DFT results

| Crystal | Symmetry | System | Functional | Remark | ΔE_sub [eV] |
|---|---|---|---|---|---|
| BeCd2Te3 | P3m1 | I substituting for Te (next to 3 Be and 1 Cd), 1 in 12 | DFT-PBEsol | - | 0.68 |
| Sn4S7Se | Pm | Bi substituting for Sn (site 4 of 4), 1 in 8 | r2SCAN+rVV10 | doubtful: it includes the strain energy of another functional's geometry | 1.44 |
| AgP2 (silver diphosphide) | P2_1/c | Sn replacing P (Sn_P) (5-fold site), 1 out of 16 | PET-OMat-S (machine-learned potential) | - | 0.41 |
| Zr2TaC2N | I4/mmm | Sn substituting for Zr, 1 in 10 | DFT (r2SCAN) | - | 5.86 |
| TiSi2TaC4 | P3m1 | Pb substituting for Ti, 1 in 4 | RPBE | doubtful: it includes the strain energy of another functional's geometry | 4.37 |
| FeSi-type cobalt monosilicide | - | Ge replacing Si (Ge_Si), 1 out of 16 | DFT-PBEsol | - | 1.02 |
| Ti2CN | R-3m | Pb substituting for Ti, 1 in 14 | DFT-PBE | - | 9.06 |
| In3Ga2AlAs6 | P-4m2 | Ge substituting for As (site 2 of 3), 1 in 12 | DFT-PBEsol | - | 1.08 |
| Hf2TiS3Se3 | P3m1 | Cl replacing Se (Cl_Se) (site 1 of 3), 1 out of 12 | PBE+D3(BJ) | - | -0.90 |
| hexagonal tungsten monocarbide | P-6m2 | P replacing C (P_C), 1 out of 18 | PET-OMat-S (machine-learned potential) | - | 1.47 |
| cubic trimagnesium diphosphide | - | Te replacing P (Te_P) (site 1 of 2), 1 out of 16 | revTPSS | doubtful: it includes the strain energy of another functional's geometry | 0.94 |
| MgAl2SiO6 | P-3m1 | Ga substituting for Mg, 1 in 4 | MACE-MPA-0+D3(BJ) (machine-learned potential) | - | 1.43 |
| Ag3Cu2In | P-6m2 | Au substituting for Ag (next to 12 Ag), 1 in 12 | DFT (r2SCAN) | - | -0.26 |
| Ba2PbHfO6 | Fm-3m | Sb replacing Pb (Sb_Pb), 1 out of 4 | DFT-PBEsol | - | -1.22 |
| Sn5SiC6 | P31m | B substituting for C (site 3 of 3), 1 in 18 | SevenNet-0 (machine-learned potential) | - | 0.12 |
| Ti3CrN4 | P4/mmm | Cl replacing N (Cl_N) (next to 6 Ti), 1 out of 16 | DFT-PBEsol | - | 3.89 |
| Ga2PSb | P3m1 | Te substituting for Sb, 1 in 9 | MACE-MPA-0 (machine-learned potential) | - | -0.37 |
| MoSi4C5 | P3m1 | Sb replacing Si (Sb_Si) (site 4 of 4), 1 out of 16 | SevenNet-l3i5 (machine-learned potential) | - | 2.95 |
| AuAlV2O7 | C2 | Zr replacing vanadium (Zr_V), 1 out of 6 | revPBE | doubtful: it includes the strain energy of another functional's geometry | -1.21 |
| monoclinic zinc tungsten oxide | - | P replacing O (P_O) (2-fold site), 1 out of 16 | DFT (LDA) | doubtful: it includes the strain energy of another functional's geometry | 7.38 |
| δ-Pd2Al3 | - | Ni replacing Pd (Ni_Pd), 1 out of 12 | MS2 | doubtful: it includes the strain energy of another functional's geometry | 0.65 |
| Cd2Zn2S3Se | P3m1 | Li replacing Zn (Li_Zn) (site 1 of 2), 1 out of 8 | DFT-PBEsol | - | -0.03 |
| WMo3C4 | P-6m2 | O substituting for C (next to 6 Mo), 1 in 12 | DFT-PBE | doubtful: it includes the strain energy of another functional's geometry | -1.99 |
| sperrylite (platinum diarsenide) | - | Pd replacing Pt (Pd_Pt), 1 out of 8 | DFT-PBEsol | - | 0.54 |